Computed values

Task: estimate the hybrid DFT (HSE06) result for Ba2SrWO6 [Fm-3m] (at the lattice parameters of Ba2CaWO6).
Answer: lowest optical-branch frequency at the BZ center (negative for an imaginary mode) -159.3 cm-1

Q: What does DFT (r2SCAN) give for NaAuF6 [R-3]?
A: The lowest optical-branch frequency at the BZ center (negative for an imaginary mode) is -54.95 cm-1, the relative permittivity εr (electronic contribution, averaged over directions) is 2.700, the long-wavelength refractive index n∞ averaged over polarisation directions is 1.643 and the signed birefringence (nε − nω) is 0.085.

Task: estimate the SevenNet-0 (machine-learned potential) result for CoNi2Cu [P4/mmm].
Answer: lowest optical-branch frequency at the BZ center (negative for an imaginary mode) 108.6 cm-1

Q: What does PET-OMat-S (machine-learned potential) give for Ca2Zn3Se3TeS [Cm]?
A: The lowest optical-branch frequency at the BZ center (negative for an imaginary mode) is 41.51 cm-1.

Task: estimate the PET-OMat-S+D3(BJ) (machine-learned potential) result for Sb4S4I3Cl [Cm].
Answer: lowest optical-branch frequency at the BZ center (negative for an imaginary mode) 22.40 cm-1

Q: What does MACE-MPA-0 (machine-learned potential) give for MoTaNbAl9 [Fmm2]?
A: The lowest optical-branch frequency at the BZ center (negative for an imaginary mode) is 86.09 cm-1.

Task: estimate the GAM result for PtSi2 [Fm-3m].
Answer: lowest optical-branch frequency at the BZ center (negative for an imaginary mode) 284.1 cm-1

Q: What does rVV10 give for ordered Hf0.2Zr0.8Se2 [P-3m1]?
A: The lowest optical-branch frequency at the BZ center (negative for an imaginary mode) is 13.78 cm-1.

Q: What does bond-order (force field) give for ordered CdSe0.5Te0.5 [I-42d] (external pressure of 1 GPa)?
A: The lowest optical-branch frequency at the BZ center (negative for an imaginary mode) is 71.44 cm-1.

Task: estimate the DFT (r2SCAN) result for Ba2TlTaO6 [Fm-3m] (under uniaxial strain of -0.8% in the [001] direction).
Answer: lowest optical-branch frequency at the BZ center (negative for an imaginary mode) -90.76 cm-1

Q: What does MACE-MPA-0 (machine-learned potential) give for FeAgO4 [I-4]?
A: The lowest optical-branch frequency at the BZ center (negative for an imaginary mode) is 109.8 cm-1.

Task: estimate the PET-MAD-S 1.6 (machine-learned potential) result for PtSeO4 [I-4].
Answer: lowest optical-branch frequency at the BZ center (negative for an imaginary mode) 161.1 cm-1, average lattice thermal conductivity at 300 K 13.06 W/mK, lattice thermal conductivity perpendicular to the c axis at 300 K 17.43 W/mK, lattice thermal conductivity parallel to c (300 K) 4.323 W/mK and directionally averaged lattice thermal conductivity at 300 K without isotope scattering 13.14 W/mK

Q: What does MACE-MPA-0 (machine-learned potential) give for TiVRuC [P-3m1]?
A: The lowest optical-branch frequency at the BZ center (negative for an imaginary mode) is 53.13 cm-1.

Q: What does PET-MAD-S 1.6 (machine-learned potential) give for InGa3As3N [Pm] (under uniaxial strain of +1.2% in the [001] direction)?
A: The lowest optical-branch frequency at the BZ center (negative for an imaginary mode) is 60.80 cm-1.

Task: estimate the DFT (r2SCAN) result for Rh2Cu3 [R-3m].
Answer: lowest optical-branch frequency at the BZ center (negative for an imaginary mode) 70.51 cm-1

Q: What does DFT (PBEsol) give for K2HgSiS3Se [Cm]?
A: The lowest optical-branch frequency at the BZ center (negative for an imaginary mode) is 43.91 cm-1, the relative permittivity εr (electronic contribution, averaged over directions) is 5.356 and the long-wavelength refractive index n∞ averaged over polarisation directions is 2.314.

Task: estimate the HSE06+D3(BJ) result for PS2 [C2/m].
Answer: lowest optical-branch frequency at the BZ center (negative for an imaginary mode) -250.1 cm-1

Task: estimate the DFT (r2SCAN) result for SrAl4S7 [C2/c] (under uniaxial strain of -1% in the [010] direction).
Answer: lowest optical-branch frequency at the BZ center (negative for an imaginary mode) 40.93 cm-1, relative permittivity εr (electronic contribution, averaged over directions) 4.140 and long-wavelength refractive index n∞ averaged over polarisation directions 2.035

Q: What does hybrid DFT (HSE06) give for Ti2CuGe [P4/mmm]?
A: The lowest optical-branch frequency at the BZ center (negative for an imaginary mode) is 127.5 cm-1.

Q: What does DFT (PBEsol) give for TiGeO4 [P-421m]?
A: The lowest optical-branch frequency at the BZ center (negative for an imaginary mode) is 49.59 cm-1, the average lattice thermal conductivity at 300 K is 6.356 W/mK, the lattice thermal conductivity perpendicular to the c axis at 300 K is 6.941 W/mK, the lattice thermal conductivity parallel to c (300 K) is 5.184 W/mK and the directionally averaged lattice thermal conductivity at 300 K without isotope scattering is 6.389 W/mK.

Task: estimate the Stillinger-Weber (force field) result for ordered Hg0.75Zn0.25Se [R3m] (+2% biaxial strain parallel to (11-20), zero out-of-plane strain).
Answer: lowest optical-branch frequency at the BZ center (negative for an imaginary mode) 31.69 cm-1

Task: estimate the SevenNet-0 (machine-learned potential) result for Rb3LaBr6 [R-3].
Answer: lowest optical-branch frequency at the BZ center (negative for an imaginary mode) 29.62 cm-1

Q: What does optPBE-vdW give for RbKAg2Se2 [P-3m1]?
A: The lowest optical-branch frequency at the BZ center (negative for an imaginary mode) is 43.57 cm-1.

Q: What does DFT (r2SCAN) give for Ga2Al2AsSb3 [P3m1] (+2% biaxial strain in the (11-20) plane, other dimensions held)?
A: The lowest optical-branch frequency at the BZ center (negative for an imaginary mode) is 42.63 cm-1.